First-principles data

With r²SCAN, we obtain for tetragonal BaGa₃Si [I4mm] a near-Fermi-level density of states (DOS, window half-width ≈ 0.4 eV) of 0.230 states/eV per atom.

Calculations on a neutral Ge-on-Ga antisite defect (Ge_Ga) in monoclinic V₅GaGe₂ [C2/c] (32 atoms per supercell) with rev-vdW-DF2 yield a near-Fermi-level density of states (DOS, window half-width ≈ 0.4 eV) of 0.830 states/eV per atom.

With r²SCAN, we obtain for a Mo-on-Ti substitution (Mo_Ti) (site 2 of 4) in triclinic Ti₈Ta₂C₅ [P-1] (1-in-16 replacement) a near-Fermi-level density of states (DOS, window half-width ≈ 0.4 eV) of 0.628 states/eV per atom.

Calculations on a Cr-on-Mo substitution (Cr_Mo) (14-fold site) in monoclinic Mo₅Al₃ [C2/c] (1-in-20 replacement) with HSE06 yield a near-Fermi-level density of states (DOS, window half-width ≈ 0.4 eV) of 0.451 states/eV per atom.

With LDA, we obtain for Si substituting for Ga (8-fold site) in Sr2Pt4PdGa3 [P-4m2] (1 in 12) a near-Fermi-level density of states (DOS, window half-width ≈ 0.4 eV) of 0.440 states/eV per atom.

Calculations on a neutral Nb vacancy (next to 4 C) in AlNbCN [P3m1] (36-atom cell) with N12 yield a near-Fermi-level density of states (DOS, window half-width ≈ 0.4 eV) of 0.334 states/eV per atom.

Calculations on a neutral Sc vacancy (V_Sc) in cubic Sc₆Ga₂O [Fm-3m] (36 atoms per supercell) with HSE06 yield a near-Fermi-level density of states (DOS, window half-width ≈ 0.4 eV) of 0.772 states/eV per atom.

Calculations on tetragonal Rh₃CoGa₄ [P4/mmm] with r²SCAN yield a near-Fermi-level density of states (DOS, window half-width ≈ 0.4 eV) of 0.314 states/eV per atom, a spin polarization ratio near the Fermi energy of 19.85 % and a largest single-site spin moment (m_max) of 1.008 Bohr magnetons.

Calculations on a Pt-on-Ag substitution (Pt_Ag) in tetragonal Ca₂IrAgC [P4/mmm] (1-in-6 replacement) with r2SCAN+SOC yield a near-Fermi-level density of states (DOS, window half-width ≈ 0.4 eV) of 0.349 states/eV per atom.

With GAM, we obtain for orthorhombic Ni₅Ga₆ [Immm] a near-Fermi-level density of states (DOS, window half-width ≈ 0.4 eV) of 0.416 states/eV per atom.

With SOGGA11, we obtain for cubic Nb₂CrMn [Fm-3m] a near-Fermi-level density of states (DOS, window half-width ≈ 0.4 eV) of 0.796 states/eV per atom.

With r²SCAN, we obtain for monoclinic TiCo₂Se₃ [P2₁/m] a near-Fermi-level density of states (DOS, window half-width ≈ 0.4 eV) of 0.394 states/eV per atom, a spin polarization ratio near the Fermi energy of -66.90 % and a largest single-site spin moment (m_max) of 1.860 Bohr magnetons.

With r2SCAN+rVV10, we obtain for tetragonal Co₈Si [I4/mmm] a near-Fermi-level density of states (DOS, window half-width ≈ 0.4 eV) of 0.755 states/eV per atom, a spin polarization ratio near the Fermi energy of -62.01 % and a largest single-site spin moment (m_max) of 1.853 Bohr magnetons.

With HSE06+D3(BJ), we obtain for an As-on-S substitution (As_S) (site 3 of 3) in hexagonal TaMo₃S₆Se₂ [P-6m2] (1-in-18 replacement) a near-Fermi-level density of states (DOS, window half-width ≈ 0.4 eV) of 0.237 states/eV per atom.

Calculations on a Ba-on-Sr substitution (Ba_Sr) in tetragonal SrCoGa₅ [P4/mmm] (1-in-4 replacement) with r²SCAN yield a near-Fermi-level density of states (DOS, window half-width ≈ 0.4 eV) of 0.421 states/eV per atom.

With r²SCAN, we obtain for hexagonal In₇Ag [P-6m2] a near-Fermi-level density of states (DOS, window half-width ≈ 0.4 eV) of 0.430 states/eV per atom.

With PBEsol, we obtain for a neutral Ba vacancy (V_Ba) (site 2 of 2) in rhombohedral Ba₂NiCu [R3m] (28 atoms per supercell) a near-Fermi-level density of states (DOS, window half-width ≈ 0.4 eV) of 0.826 states/eV per atom.

With AM05, we obtain for trigonal Ti₄Ga₂CN [P-3m1] a near-Fermi-level density of states (DOS, window half-width ≈ 0.4 eV) of 0.407 states/eV per atom.

Calculations on tetragonal Rh₂PtIn [I4/mmm] with WC yield a near-Fermi-level density of states (DOS, window half-width ≈ 0.4 eV) of 1.104 states/eV per atom.

With HSE06, we obtain for a substitutional Ni dopant (Ni_Bi) in rhombohedral Bi [R-3m] (1-in-32 replacement) a near-Fermi-level density of states (DOS, window half-width ≈ 0.4 eV) of 0.255 states/eV per atom.

Calculations on a Pb-on-Ge substitution (Pb_Ge) in ε-Fe₃Ge (1-in-6 replacement) with HSE06 (remark: doubtful: the cells may differ in a second way, such as a distortion that only some of them made, so their differences needn't come from the stated change) yield a near-Fermi-level density of states (DOS, window half-width ≈ 0.4 eV) of 0.343 states/eV per atom, a spin polarization ratio near the Fermi energy of -31.29 %, a cell spin magnetic moment of 52.63 Bohr magnetons and a largest single-site spin moment (m_max) of 3.110 Bohr magnetons.

With LDA, we obtain for a Cu-on-Ni substitution (Cu_Ni) in L21 VNi₂Al (1-in-16 replacement) a near-Fermi-level density of states (DOS, window half-width ≈ 0.4 eV) of 1.046 states/eV per atom.

With optB86b-vdW, we obtain for a Nb-on-Ta substitution (Nb_Ta) (site 1 of 3) in orthorhombic Ta₅Al₃ [Cmmm] (1-in-20 replacement) a near-Fermi-level density of states (DOS, window half-width ≈ 0.4 eV) of 0.624 states/eV per atom.

Calculations on a Pb-on-Al substitution (Pb_Al) in hexagonal LaPt₃Al₂ [P6/mmm] (1-in-12 replacement) with BEEF-vdW yield a near-Fermi-level density of states (DOS, window half-width ≈ 0.4 eV) of 0.422 states/eV per atom.

Calculations on triclinic Pt₁₀GeSi₄ [P-1] with HSE06 yield a near-Fermi-level density of states (DOS, window half-width ≈ 0.4 eV) of 0.187 states/eV per atom.

Calculations on a Nb-on-Zr substitution (Nb_Zr) (site 2 of 3) in trigonal Zr₃S₂Te₄ [P3m1] (1-in-12 replacement) with HSE06+D3(BJ) (remark: doubtful) yield a near-Fermi-level density of states (DOS, window half-width ≈ 0.4 eV) of 0.228 states/eV per atom.

With HISS, we obtain for trigonal Ta₈Nb₄Si₄C₁₅P [P3m1] a near-Fermi-level density of states (DOS, window half-width ≈ 0.4 eV) of 0.274 states/eV per atom.

Calculations on a Mo-on-W substitution (Mo_W) in hexagonal W₂Cr₂CN₃ [P-6m2] (Mo doping level: 5.56%) with AM05 yield a near-Fermi-level density of states (DOS, window half-width ≈ 0.4 eV) of 0.566 states/eV per atom.

With LDA, we obtain for a neutral Se-on-Ga antisite defect (Se_Ga) in tetragonal In₂GaTe₂Se [I4mm] (30 atoms per supercell) a near-Fermi-level density of states (DOS, window half-width ≈ 0.4 eV) of 0.411 states/eV per atom.

Calculations on a Sb-on-Si substitution (Sb_Si) (5-fold site) in orthorhombic Ba₂Al₄Si₃Ge [C222] (1-in-9 replacement) with r²SCAN yield a near-Fermi-level density of states (DOS, window half-width ≈ 0.4 eV) of 0.337 states/eV per atom.

Calculations on a neutral Cu-on-Zr antisite in ZrAuCu4 [F-43m] (24-atom cell) with PBEsol yield a near-Fermi-level density of states (DOS, window half-width ≈ 0.4 eV) of 0.460 states/eV per atom.

Calculations on a Fe-on-Co substitution (Fe_Co) in rhombohedral Nb₃Mo₃CoAl [R3] (1-in-4 replacement) with HSE06 yield a near-Fermi-level density of states (DOS, window half-width ≈ 0.4 eV) of 0.609 states/eV per atom, a spin polarization ratio near the Fermi energy of 17.01 %, a cell spin magnetic moment of 11.34 Bohr magnetons and a largest single-site spin moment (m_max) of 3.246 Bohr magnetons.